compound  system  theory  remark  most stable charge state from VBM to CBM of ML MoS2 [e]
H_i near the a-Al2O3/1L-MoS2 interface  z = 1.0 Å into a-Al2O3 (z = 0 at interface 1), nearest bonded atoms 1 O at q = +1 and 1 S at q = -1  HISS  one site in one model; shallow levels aren't counted  1
interstitial H near the interface of amorphous HfO2 on monolayer MoS2  0.5 Å into the amorphous HfO2 from interface 2, bonded to 1 O at charge +1, bonded to 1 Hf at charge -1  HISS  one site in one model; shallow levels aren't counted  1
near-interface V_O, amorphous SiO2 on 1L MoS2  z = 4.1 Å into a-SiO2 (z = 0 at interface 1), bonding neighbors: 2 Si  HISS  one site in one model; shallow levels aren't counted  0.00